Computed values

According to PBE, tetragonal chromium molybdenum carbide CrMoC in I-4m2, no. 119 (lattice fixed to that of WMoC) has a density of states within about 0.2 eV of the Fermi energy of 0.855 states/eV per atom.
At the PBE level, tetragonal ordered Ti3Ga0.5Al0.5C in P4/mmm, no. 123 shows a density of states within about 0.2 eV of the Fermi energy of 0.589 states/eV per atom.
According to rSCAN, hexagonal vanadium nitride VN in P63/mmc, no. 194 (under biaxial strain of -3% in the (0001) plane, other dimensions fixed) has a density of states within about 0.2 eV of the Fermi energy of 0.358 states/eV per atom and a Fermi-surface average of v_F of 3.108 10⁵ m/s.
At the r²SCAN level, rhombohedral PtCu2Al intermetallic in R3m, no. 160 shows a density of states within about 0.2 eV of the Fermi energy of 0.232 states/eV per atom.
At the PBE level, monoclinic RuIrCo2 intermetallic in C2/m, no. 12 (uniaxial strain ε = -1.6% along [010]) shows a density of states within about 0.2 eV of the Fermi energy of 1.422 states/eV per atom, a Fermi-surface average of v_F of 3.354 10⁵ m/s, a spin polarization around the Fermi energy of -8.20 %, a largest single-site spin moment (m_max) of 1.182 μ_B, an E_strain of 4.306 meV atom⁻¹ and an applied uniaxial stress (σ > 0 for tension) of -6.979 GPa.
According to revPBE, tetragonal CNTaZr in P4/mmm, no. 123 has a density of states within about 0.2 eV of the Fermi energy of 0.316 states/eV per atom and a Fermi-surface average of v_F of 9.030 10⁵ m/s.
At the PBE level, cubic TaAg3 intermetallic in Pm-3m, no. 221 (uniaxial strain ε = +1.5% along [111]) shows a density of states within about 0.2 eV of the Fermi energy of 1.881 states/eV per atom and an applied uniaxial stress (σ > 0 for tension) of 1.665 GPa.
At the PW91 level, C15 Ir2Sr ((001) plane strained biaxially by -1%) shows a density of states within about 0.2 eV of the Fermi energy of 1.090 states/eV per atom, an E_strain of 2.065 meV atom⁻¹ and an average in-plane normal stress (+ tensile, − compressive) of -1.806 GPa.
According to r2SCAN+D3(BJ), Sn2GeSi in Pmm2 (+3% biaxial strain in the (001) plane, other dimensions held) (remark: doubtful) has a density of states within about 0.2 eV of the Fermi energy of 0.044 states/eV per atom.
At the PBE level, a two-dimensional (2D) nanosheet of molybdenum rhenium sulfide MoReS4 (uniaxial strain of +0.5% in the sheet plane, transverse to the shortest primitive vector) shows a density of states within about 0.2 eV of the Fermi energy of 0.555 states/eV per atom, an E_strain of 0.190 meV atom⁻¹ and a uniaxial stress as force per unit width (positive for tension) of 0.433 N/m.
According to LAK, rhombohedral CNNbTi in R3m, no. 160 ([1-100]–[0001] shear strain: +3.38%) has a density of states within about 0.2 eV of the Fermi energy of 0.337 states/eV per atom.
According to PBEsol, monoclinic NiFe intermetallic in C2/m, no. 12 (under biaxial strain of +1.5% in the (100) plane, other dimensions fixed) has a density of states within about 0.2 eV of the Fermi energy of 0.883 states/eV per atom, a Fermi-surface average of v_F of 3.013 10⁵ m/s, a spin polarization around the Fermi energy of -62.70 % and a largest single-site spin moment (m_max) of 2.700 μ_B. When unstrained Fe0.5Ni0.5 (alloy, Fm-3m) is measured, the ordered moment is 2.6 μB (for Fe, neutron diffraction and magnetometry).
According to r²SCAN, BaTi2SnS6 in P4/mmm (on the lattice of PbTi2SnS6) has a density of states within about 0.2 eV of the Fermi energy of 0.206 states/eV per atom.
According to PBE, orthorhombic Rh2Co4Ni intermetallic in Imm2, no. 44 ((100) plane strained biaxially by -0.8%) has a density of states within about 0.2 eV of the Fermi energy of 1.322 states/eV per atom, a spin polarization around the Fermi energy of -32.40 %, a largest single-site spin moment (m_max) of 1.816 μ_B, an E_strain of 2.001 meV atom⁻¹ and an average in-plane normal stress (+ tensile, − compressive) of -3.332 GPa.
At the r2SCAN+rVV10 level, AuGaS2 in P-6m2 shows a density of states within about 0.2 eV of the Fermi energy of 0.262 states/eV per atom.
According to PBEsol, monoclinic nickel palladium germanide Ni3PdGe4 in Pm, no. 6 ([001]–[010] shear strain: +4.5%) has a density of states within about 0.2 eV of the Fermi energy of 0.327 states/eV per atom, an E_strain of 6.332 meV atom⁻¹ and a τ_shear of 3.184 GPa.